First-principles data

According to DFT (LDA), an antiparallel bilayer of MoGe2N4 in AbBcBbA AcCbCcA stacking (stacking listed bottom to top, anions in uppercase) (remark: not checked against measurements) has an energy above the AbBcBbA BaAcAaB stacking of 76.12 meV per unit cell and an interlayer spacing d (between the facing atomic planes) of 3.556 Å.
At the DFT (LDA) level, a bilayer of MoSiGeN4 (N-Ge-N-Mo-N-Si-N from the bottom) on WSi2N4 midway between AbBcBbA BaAcAaB and AbBcBbA CbBaBbC stacking (sites lettered from the bottom, anions in capitals, strained to a common lattice) (remark: not checked against measurements) shows an energy above the AbBcBbA BaAcAaB stacking of 32.15 meV per unit cell, an interlayer spacing d (between the facing atomic planes) of 3.043 Å and an electrostatic potential offset between vacuum plateaus (top minus bottom) of 563.9 mV.